We ran SevenNet-l3i5 (machine-learned potential) on Co2B in Fddd and found that its ΔEf is -0.3 eV per atom.